First-principles data

r2SCAN meta-GGA predicts that Na2AgTlBr2Cl4 (P1) has an energy of formation of -1.3 eV per atom.

HSE06 hybrid DFT gives WTi2C2Si (P6_3/mmc) an energy of formation of -0.6 eV per atom.

r²SCAN+D3(BJ) gives Nb2S5 (C2/c) an energy of formation of -0.9 eV per atom.

rMS-RPBEl gives Sc3In2Al (P4/mmm) an energy of formation of -0.5 eV per atom.